formula  symmetry  system  theory  remark  result
RuInI₆  C2, no. 5  -  r2SCAN+D3(BJ)  -  total magnetic moment per atom 0.12 μ_B/atom
FeNi₅  Cmmm, no. 65  (010) facet, 5.2 Å thick  DFT-LDA  -  maximum spin magnetic moment on a single atom 2.729 Bohr magnetons
YSc₂Al  P4mm, no. 99  (110) facet, 7.0 Å thick  GGA-PBEsol  -  surface energy 1.21 J m⁻²
Ag₄Cu₃  I4mm, no. 107  -  r²SCAN  -  a 2.852 angstrom; unit-cell parameter c 25.47 angstrom
NbRu2Al  Fm-3m  V substituting for Al, 1 in 8  rMS-RPBEl  doubtful: it includes the strain energy of another functional's geometry  substitution energy 1.74 eV
HfScAl₃  C2, no. 5  -  PET-OMat-S (machine-learned potential)  -  formation enthalpy -0.42 eV per atom
Mg₃BN₃ (magnesium boron nitride)  P4/mmm, no. 123  (110) facet, 6.5 Å thick  r²SCAN  -  electron affinity χ 2.95 eV
Ni₃Ge  P6₃/mmc, no. 194  neutral Ge-on-Ni antisite defect (Ge_Ni), in the nickel-rich limit, using a cell of 24 atoms  GGA-PBEsol  -  formation enthalpy 1.84 eV
SrCu12  C2/m  neutral Cu interstitial, 26-atom cell  BEEF-vdW  -  density of states within about 0.4 eV of the Fermi energy 0.314 states/eV per atom
Sr₃Sc₄O₉  R3, no. 146  Pb-for-Sc substitution (Pb_Sc) (site 2 of 4), on 1 of 8 sublattice sites  r2SCAN+rVV10  -  total spin magnetic moment of the cell 1 Bohr magnetons; maximum spin magnetic moment on a single atom 0.169 Bohr magnetons
Ti₂Nb₂CN₃  C2/m, no. 12  (010) facet, 6.1 Å thick  HSE  -  density of states within about 0.2 eV of the Fermi energy 0.295 states/eV per atom
tetragonal palladium monoxide  P4₂/mmc, no. 131  neutral vacant Pd site (Va_Pd), in the oxygen-rich limit, using a cell of 32 atoms  r2SCAN+D3(BJ)-ATM  -  formation enthalpy 0.15 eV
KHS  Cmcm  As substituting for S, 1 in 8  DFT-LDA  doubtful: it includes the strain energy of another functional's geometry  substitution energy 3.07 eV
Sc₂GaAlN₄  I4̄, no. 82  neutral N self-interstitial (Nᵢ), supercell size: 32 atoms, reference: pure elements  r²SCAN  -  formation enthalpy 2.62 eV
Hf2TiIrO8  -  (010) film, about 10 Å thick ({110} on the underlying tetragonal axes), with S for the outermost O  TM  -  density of states within about 0.2 eV of the Fermi energy 0.265 states/eV per atom; spin polarization near the Fermi level -85.58 %; maximum spin magnetic moment on a single atom 0.535 Bohr magnetons
DySBr  Pmmn  sheet, 1 layer  r2SCAN+D3(BJ)  -  cleavage energy 0.22 J m⁻²